Simulation summary

formula & symmetry & system & functional & remark & result \\
\hline
WIn2B2 & No. 44 & applied [100]–[010] shear of +1.12% & PET-OMat-S (machine-learned potential) & - & strain energy per atom 0.065 meV atom⁻¹; τ_shear 0.178 GPa \\
Sn2F3I & No. 63 & +1% axial strain in the [100] direction & r2SCAN+D3(BJ) & doubtful: the result may have an error that comes from the set-up or the analysis & m_e* 0.39 m_0 \\